Calculated properties

Crystal & System & Functional & Remark & Energy relative to the polar orthorhombic Pca2_1 film [meV per formula unit] \\
\hline
polar o-Hf$_{0.5}$Zr$_{0.5}$O$_{2}$ with 3.12% of the cations replaced by Sr and 1.56% of the O sites left vacant as compensation & film constrained in plane to the (001) net of the polar phase, biaxially strained by 0%, own lowest-energy orientation, alloy modeled by one Zr$_{16}$Hf$_{15}$SrO$_{63}$ SQS & DFT (r2SCAN) & not checked against measurements & 0.0 \\